DFT results

MgSr2AsP (Cmc2_1, #36) was studied in r2SCAN + spin-orbit coupling, where its SO split-off energy equals 0.11 eV, its spin splitting of the valence band equals 6 meV, its valence-band linear Rashba/Dresselhaus spin-splitting coefficient equals 0.31 eV Å and its spin splitting Δ_CB equals 0.00 meV.
CdLiFrS2 (I-4m2, #119) was studied in r2SCAN + spin-orbit coupling, where its SO split-off energy equals 0.17 eV, its spin splitting of the valence band equals 2 meV, its valence-band linear Rashba/Dresselhaus spin-splitting coefficient equals 0.08 eV Å and its spin splitting Δ_CB equals 0.00 meV.
Within r2SCAN + spin-orbit coupling, Li2InGaSe4 (I-4) is found to have a SO split-off energy of 0.39 eV, a spin splitting of the valence band of 0.00 meV, a valence-band linear Rashba/Dresselhaus spin-splitting coefficient of 0.10 eV Å and a spin splitting Δ_CB of 0.00 meV.
Within r2SCAN + spin-orbit coupling, half-Heusler AlLiGe is found to have a SO split-off energy of 0.21 eV, a spin splitting of the valence band of 0.00 meV and a spin splitting Δ_CB of 0.00 meV.
ordered Sr0.5Ca0.5S (P4/mmm, #123) was studied in r2SCAN + spin-orbit coupling, where its SO split-off energy equals 0.10 eV, its spin splitting of the valence band equals 0.00 meV, its valence-band linear Rashba/Dresselhaus spin-splitting coefficient equals 0.00 eV Å, its spin splitting Δ_CB equals 0.00 meV and its CB spin-splitting coefficient α equals 0.00 eV Å.
Within r2SCAN + spin-orbit coupling, Mg2SBr2 (R-3m, #166) is found to have a SO split-off energy of 0.20 eV, a spin splitting of the valence band of 0.00 meV, a valence-band linear Rashba/Dresselhaus spin-splitting coefficient of 0.00 eV Å, a spin splitting Δ_CB of 0.00 meV and a CB spin-splitting coefficient α of 0.00 eV Å.
Within r2SCAN + spin-orbit coupling, SnGaAgSe4 (I-4, #82) is found to have a SO split-off energy of 0.28 eV, a spin splitting of the valence band of 0.00 meV, a spin splitting Δ_CB of 0.00 meV and a CB spin-splitting coefficient α of 0.11 eV Å.
SnHfSrBaO6 (F-43m, #216) was studied in r2SCAN + spin-orbit coupling, where its SO split-off energy equals 0.018 eV, its spin splitting of the valence band equals 0.00 meV and its spin splitting Δ_CB equals 0.00 meV.
Within r2SCAN + spin-orbit coupling, CdBa2As2 (Cmc2_1, #36) is found to have a SO split-off energy of 0.19 eV, a spin splitting of the valence band of 0.00 meV, a valence-band linear Rashba/Dresselhaus spin-splitting coefficient of 0.09 eV Å, a spin splitting Δ_CB of 0.00 meV and a CB spin-splitting coefficient α of 0.08 eV Å.
Within r2SCAN + spin-orbit coupling, GaAgTeSe (Cc, #9) is found to have a SO split-off energy of 0.46 eV, a spin splitting of the valence band of 19 meV, a valence-band linear Rashba/Dresselhaus spin-splitting coefficient of 0.63 eV Å, a spin splitting Δ_CB of 6 meV and a CB spin-splitting coefficient α of 0.55 eV Å.
Within r2SCAN + spin-orbit coupling, ZnLi4Se3 (Cc, #9) is found to have a SO split-off energy of 0.34 eV, a spin splitting of the valence band of 0.00 meV, a valence-band linear Rashba/Dresselhaus spin-splitting coefficient of 0.18 eV Å, a spin splitting Δ_CB of 0.00 meV and a CB spin-splitting coefficient α of 0.06 eV Å.
Within r2SCAN + spin-orbit coupling, Y3CeNa3Se8 (R-3m, #166) is found to have a SO split-off energy of 0.33 eV, a spin splitting of the valence band of 0.00 meV, a valence-band linear Rashba/Dresselhaus spin-splitting coefficient of 0.00 eV Å, a spin splitting Δ_CB of 0.00 meV and a CB spin-splitting coefficient α of 0.00 eV Å.